crystal; system; method; remark; result
W (110), bare; "reaction HfCp2Me2 → Hf(C5H5)2Me* + Me* (HfCp2Me2 = bis(cyclopentadienyl)dimethylhafnium) at a full inhibitor layer of trimethoxy(propyl)silane (bound by Si(nPr)(OMe)3 → SiC5H13O2* + CH2O* + ½ H2; 2.0 per nm²), less one molecule per cell,, surface cell area 1.48 nm²"; optB88-vdW//r2SCAN+rVV10; "not checked against measurements; from a constrained structure, not a true saddle; the reference layer relaxed to a lower form; the true top may be higher"; "transition-state level, with the zero of energy at the separated reactants -0.32 eV; ETS − EIS, with the adsorbed state as initial state (IS) 1.24 eV; change in transition-state energy on inhibition, inhibited minus uninhibited, most favourable site on each surface 1.24 eV"
model SiOCH: methylated a-SiO2, 2.8 Si-CH3 nm⁻², 1.4 OH nm⁻²; "reaction O-[C3H9Si]* + HfCl4 → O-HfCl3* + [C3H9Si]Cl at a full inhibitor layer of (dimethylamino)trimethylsilane (bound by SiMe3(NMe2) + H* → SiC3H9* + C2H7N; 0.7 per nm²), surface cell area 1.45 nm²"; rev-vdW-DF2//r2SCAN+rVV10; "not checked against measurements; one patch of a glass that a learned potential made; the slab may have a lower form"; "transition-state level, with the zero of energy at the separated reactants 1.02 eV; ETS − EIS, with the adsorbed state as initial state (IS) 1.42 eV; final-state energy with products adsorbed, relative to reactants at infinite separation -0.44 eV; ΔE, separated reactants → separated products 0.02 eV"
NH2/NH-terminated amorphous Si3N4 (4.3 NH2/nm², 4.3 NH/nm²); "reaction N-H* + MoF6 → N-MoF5* + HF at a full inhibitor layer of acetic acid (bound by AcOH + NH2* → C2H3O2* + NH3; 4.3 per nm²), surface cell area 1.16 nm²"; HSE06-D3(BJ)//r2SCAN+rVV10; "not checked against measurements; its edge-sharing tetrahedra may be unusually reactive; one patch of a glass that a learned potential made; the slab has a lower form"; "transition-state level, with the zero of energy at the separated reactants 0.68 eV; change in transition-state energy on inhibition, inhibited minus uninhibited, most favourable site on each surface 1.23 eV; final-state energy with products adsorbed, relative to reactants at infinite separation -0.79 eV; ΔE, separated reactants → separated products -0.40 eV"
amorphous HfO2 with 6.7 OH per 100 Å² of surface; "reaction O-H* + Hf(NMe2)4 → O-Hf(NMe2)3* + HNMe2 (Hf(NMe2)4 = tetrakis(dimethylamido)hafnium) at a full inhibitor layer of butylamine (bound by BuNH2 + OH* → C4H10N* + H2O; 4.2 per nm²), less one molecule per cell,, surface cell area 1.19 nm²"; ωB97M-V//r2SCAN+rVV10; "not checked against measurements; from a constrained structure, not a true saddle; one patch of a glass that a learned potential made; the top may be a constrained point on the way into the layer"; "transition-state level, with the zero of energy at the separated reactants -0.52 eV; change in transition-state energy on inhibition, inhibited minus uninhibited, most favourable site on each surface 1.61 eV"